First-principles data

SnPt₂Y₂ (P4/mbm, No. 127) / DFT-r2SCAN / shear modulus: 39.3 GPa / Young's modulus: 105 GPa / Poisson ratio: 0.34 / density: 10.4 g/cm³ / hydrostatic bulk modulus: 110 GPa / universal anisotropy index: 0.32
Al₃Zn₄CuLa₂ (P4̄m2, No. 115) / DFT-r2SCAN / states at the Fermi level per eV per atom of its element (La 5d): 0.98 / states at the Fermi level per eV per atom of its element (La 4f): 0.078 / states at the Fermi level per eV per atom of its element (Cu 3d): 0.12 / states at the Fermi level per eV per atom of its element (Zn 3d): 0.013 / states at the Fermi level per eV per atom of its element (Al 3p): 0.38
NpAc₂LaO₈ (P2/m, No. 10) / DFT-r2SCAN / field gradient Vzz (Np): 64.3 ×10²¹ V/m² / field gradient's asymmetry (Np): 0.36
Au₃Cs₄As (Pmm2, No. 25) / DFT-HSE06 / calculated band gap: 0.22 eV
RhNi₃Ca₂Sb₄ (P4̄m2, No. 115) / DFT-r2SCAN / absorption of a small sphere in water (400 to 700 nm): 23 μm²/μm³ / absorption of a small sphere in water (700 to 1350 nm): 7.3 μm²/μm³
Tc₂LiBr₈ (P1, No. 1) / r²SCAN+rVV10 / magnetic moment: 0.00 μB/atom
Ce₃Na₅Te₈ (R3̄m, No. 166) / DFT-HSE06 / calculated band gap: 0.00 eV
TiCr₇O₁₂ (P1, No. 1) / DFT-HSE06 / calculated band gap: 1.99 eV